DFT results

Within r2SCAN+D3(BJ), C6H22Br4N2Sn [P-1] (at 2 GPa) is found to have an electron effective mass of 1.05 m_e.
Within DFT (LDA), ordered Cd0.5Zn0.5PbO2 [Imm2, orthorhombic] is found to have an electron effective mass of 0.29 m_e.